Calculated properties

formula & method & remark & result \\
\hline
HfN on nitride planes Al·Al·Al·Al·In·Al on GaN at +0% strain, In in channel plane 5 & PBE & planes in order from the GaN & sheet density 6.76 10¹²/cm²; least buckling of a nitride plane 0.57 Å; depth of the electron gas 10.3 Å; subband splitting 0.565 eV \\
NbN on nitride planes Al·Al·Al·Al·Al·Al·Al·In·Al·Al·Al·Al on GaN at −0.3% strain & PBE & planes in order from the GaN & sheet density 10.4 10¹²/cm²; least buckling of a nitride plane 0.58 Å; depth of the electron gas 13.9 Å; subband splitting 0.329 eV \\
NbC-gated AlN/GaN heterojunction at −2.4% strain with ten AlN monolayers and In in atomic layer 3 of the channel & PBE & planes in order from the GaN & sheet density 18.1 10¹²/cm²; mean barrier height 2.13 eV; least buckling of a nitride plane 0.61 Å; depth of the electron gas 5.99 Å; subband splitting 1.16 eV \\